Ta3AlC2 (space group P63/mmc), -1.2% biaxial strain in the (10-10) plane; PET-OMat-S (machine-learned potential); energy relative to the unstrained cell 5.370 meV/atom; mean in-plane stress, positive in tension -5.388 GPa
ordered Si0.5Ge2.5N4 (space group Pm), +1% biaxial strain in the (001) plane; SevenNet-l3i5 (machine-learned potential); energy relative to the unstrained cell 2.364 meV/atom; mean in-plane stress, positive in tension 3.090 GPa
InAlAsP (space group Pmm2), +2% uniaxial strain along [100]; PET-OMAD-S (machine-learned potential); energy relative to the unstrained cell 2.491 meV/atom; uniaxial stress, positive in tension 1.683 GPa
AuAg3 (space group Pmmn), +2.4% uniaxial strain along [010]; EAM (force field); energy relative to the unstrained cell 3.861 meV/atom; uniaxial stress, positive in tension 3.002 GPa
antifluorite Li2S, +3.6% biaxial strain in the (110) plane; PBE; energy relative to the unstrained cell 10.44 meV/atom; mean in-plane stress, positive in tension 2.992 GPa
BaCu2S2 (space group I4/mmm), -2% uniaxial strain along [100]; PET-MAD-S 1.6 (machine-learned potential); energy relative to the unstrained cell 3.093 meV/atom; uniaxial stress, positive in tension -2.653 GPa
ZrOS (space group P213), -0.75% uniaxial strain along [111]; PET-MAD-S 1.6 (machine-learned potential); energy relative to the unstrained cell 0.451 meV/atom; uniaxial stress, positive in tension -1.210 GPa
Y2ScInN4 (space group R3m), -3.6% biaxial strain in the (0001) plane, other dimensions held; SevenNet-l3i5 (machine-learned potential); energy relative to the unstrained cell 50.56 meV/atom; mean in-plane stress, positive in tension -17.74 GPa
zinc blende CdTe, +1.6% uniaxial strain along [001], other dimensions held; MACE-MPA-0 (machine-learned potential); energy relative to the unstrained cell 1.229 meV/atom; uniaxial stress, positive in tension 0.673 GPa
Ti2CuAl (space group Cmmm), +2.4% uniaxial strain along [100]; EAM (force field); energy relative to the unstrained cell 2.063 meV/atom; uniaxial stress, positive in tension 1.472 GPa
W2TeO9 (space group P4/mmm), +1% biaxial strain in the (001) plane; r2SCAN; energy relative to the unstrained cell 5.167 meV/atom; mean in-plane stress, positive in tension 6.365 GPa
Mn5Si3 (space group P63/mcm), -1% uniaxial strain along [11-20]; MACE-MPA-0 (machine-learned potential); energy relative to the unstrained cell 0.936 meV/atom; uniaxial stress, positive in tension -2.613 GPa
LiCuTi4S8 (space group F-43m), -2% uniaxial strain along [111]; PET-OMAD-S (machine-learned potential); energy relative to the unstrained cell 1.917 meV/atom; uniaxial stress, positive in tension -1.703 GPa
Sc2InGaO6 (space group R3), +1% biaxial strain in the (0001) plane; MACE-MPA-0 (machine-learned potential); energy relative to the unstrained cell 2.428 meV/atom; mean in-plane stress, positive in tension 3.260 GPa
VS2 (space group Pa-3), +2% biaxial strain in the (001) plane; CHGNet 0.3.0 (machine-learned potential); energy relative to the unstrained cell 7.355 meV/atom; mean in-plane stress, positive in tension 2.803 GPa
BiTe (space group P-3m1), +1.5% shear strain between [0001] and [1-100]; PBE+D3(BJ); energy relative to the unstrained cell 0.948 meV/atom; shear stress 0.608 GPa
WPCl, free-standing 2D crystal, +1% biaxial strain in its plane; PET-OMAD-S (machine-learned potential); energy relative to the unstrained cell 2.170 meV/atom; mean in-plane stress, positive in tension 1.205 N/m
Cu2InAlO4 (space group C2/m), -1% uniaxial strain along [100]; SevenNet-0+D3(BJ) (machine-learned potential); energy relative to the unstrained cell 0.992 meV/atom; uniaxial stress, positive in tension -2.635 GPa
CoNiCu (space group Imm2), +1.5% biaxial strain in the (100) plane; SevenNet-l3i5 (machine-learned potential); energy relative to the unstrained cell 6.452 meV/atom; mean in-plane stress, positive in tension 6.217 GPa
ordered Ge0.75Sn0.25 (space group P-4m2), +2% biaxial strain in the (100) plane; GFN1-xTB (tight binding); energy relative to the unstrained cell 7.096 meV/atom; mean in-plane stress, positive in tension 2.095 GPa
Sc2GeSiO7 (space group Cm), -3% biaxial strain in the (001) plane; PBEsol (remark: doubtful); energy relative to the unstrained cell 13.50 meV/atom
InGaScAlO6 (space group R3), +1% uniaxial strain along [0001]; PBEsol; energy relative to the unstrained cell 0.662 meV/atom; uniaxial stress, positive in tension 2.281 GPa
PbSbAsO6 (space group P312), +2.4% biaxial strain in the (0001) plane, other dimensions held; LDA; energy relative to the unstrained cell 17.29 meV/atom; mean in-plane stress, positive in tension 8.607 GPa
Ba2TiSnO6 (space group P4/mmm), -0.75% biaxial strain in the (001) plane; rigid-ion Morse (force field); energy relative to the unstrained cell 1.252 meV/atom; mean in-plane stress, positive in tension -2.035 GPa
K2PbSnO3 (space group C2), +2% biaxial strain in the (001) plane; PBEsol; energy relative to the unstrained cell 2.101 meV/atom; mean in-plane stress, positive in tension 0.940 GPa
BaSrTi2O6 (space group Fm-3m), +0.75% biaxial strain in the (001) plane; PBEsol; energy relative to the unstrained cell 1.468 meV/atom; mean in-plane stress, positive in tension 2.674 GPa
Ba2ZrTiO6 (space group P4mm), -2% biaxial strain in the (110) plane; PBEsol; energy relative to the unstrained cell 10.78 meV/atom; mean in-plane stress, positive in tension -6.609 GPa
Co2PtNiSi4 (space group Pm), +1.2% uniaxial strain along [010]; SevenNet-l3i5 (machine-learned potential); energy relative to the unstrained cell 0.256 meV/atom; uniaxial stress, positive in tension 0.533 GPa
ZrNi4As2 (space group P42/mnm), +1% biaxial strain in the (001) plane; PET-MAD-S 1.6 (machine-learned potential); energy relative to the unstrained cell 1.617 meV/atom; mean in-plane stress, positive in tension 1.937 GPa
MgCdZn2O4 (space group Amm2), +2.25% shear strain between [001] and [010]; PBEsol; energy relative to the unstrained cell 0.358 meV/atom; shear stress 0.377 GPa
TiSi3O8 (space group Cmmm), -1.6% biaxial strain in the (100) plane; PET-OMAD-S (machine-learned potential); energy relative to the unstrained cell 9.321 meV/atom; mean in-plane stress, positive in tension -11.38 GPa
MgZnO2 (space group P3m1), +0.8% biaxial strain in the (0001) plane; rigid-ion Morse (force field); energy relative to the unstrained cell 0.676 meV/atom; mean in-plane stress, positive in tension 1.103 GPa